Calculated properties

Formula; Symmetry; Theory; Highest spin moment of any atom [Bohr magnetons]; Maximum absolute local orbital moment [Bohr magnetons]
Tl2PuCl6 (thallium plutonium chloride); P-3m1; PBEsol+SOC; 3.834; 3.029